First-principles data

r²SCAN+D3(BJ) run on gamma-indium monoselenide finished: V/N = 30 Å³ per atom